DFT results

IrAl3 [P63/mmc], Na3As-type structure, in tension along [0001], other stresses relaxed / r2SCAN meta-GGA / shortest interatomic distance d(Ir–Al) at the highest stress for pairs that were neighbours before straining 2.43 Å / longest Ir-Al distance at maximum stress among pairs that are neighbours in the undeformed lattice 3.02 Å / smallest aluminum–aluminum separation at maximum stress between atoms that were neighbours at zero strain 2.82 Å / maximum Al-Al distance at maximum stress among pairs that are neighbors at zero strain 2.90 Å